When Na2Rh2US6 (C2/m) is calculated with HSE06 hybrid DFT, the computed electronic band gap is 1.75 eV.
When trigonal PtZnAsO$_6$ (P$\bar{3}$1c) is calculated with r2SCAN meta-GGA, the computed electronic band gap is 0.00 eV.